RbCrF6 (R-3), -1.2% biaxial strain parallel to (0001) by r2SCAN => lowest q = 0 optical phonon frequency ν_opt (minus sign if imaginary) -427.3 cm-1
Li3Ga (Fm-3m), -3.6% biaxial strain parallel to (110) by r2SCAN => lowest q = 0 optical phonon frequency ν_opt (minus sign if imaginary) 208.0 cm-1
stibnite Sb2S3 (Pnma), +2% uniaxial strain along [001], other dimensions held by HSE06+D3 => lowest q = 0 optical phonon frequency ν_opt (minus sign if imaginary) 16.73 cm-1
NiCu2Sn2 (P-6m2) by PBEsol => lowest q = 0 optical phonon frequency ν_opt (minus sign if imaginary) 88.05 cm-1
Mg2BC2 (I4/mmm) by r2SCAN => lowest q = 0 optical phonon frequency ν_opt (minus sign if imaginary) 231.1 cm-1
InAlSe3 (Cc) by PET-MAD-S 1.6 (machine-learned potential) => lowest q = 0 optical phonon frequency ν_opt (minus sign if imaginary) 49.13 cm-1
PdAg4Sn (C2/m) by PBEsol => lowest q = 0 optical phonon frequency ν_opt (minus sign if imaginary) 75.76 cm-1
InGa6P7 (Imm2), +2.4% biaxial strain parallel to (001) by PBEsol => lowest q = 0 optical phonon frequency ν_opt (minus sign if imaginary) 59.94 cm-1
Zr4RuRh (P4/mmm) by PBEsol => lowest q = 0 optical phonon frequency ν_opt (minus sign if imaginary) 71.43 cm-1, ab-plane electron-phonon resistivity at 300 K 21.28 uOhm cm, e-ph resistivity at 300 K (I ∥ c) 50.42 uOhm cm, λe-ph 0.374, electron mean free path at 300 K 5.744 nm
Sc4As3S (Cmmm), +2% biaxial strain in the (001) plane, other dimensions held by PBEsol => lowest q = 0 optical phonon frequency ν_opt (minus sign if imaginary) 109.3 cm-1
Pt3ZnGa2 (P4/mmm) by PBEsol => lowest q = 0 optical phonon frequency ν_opt (minus sign if imaginary) 44.53 cm-1
Tl2PdHgI6 (C2/m) by r2SCAN => lowest q = 0 optical phonon frequency ν_opt (minus sign if imaginary) 14.50 cm-1, direction-averaged optical dielectric constant 5.563, mean long-wavelength refractive index 2.359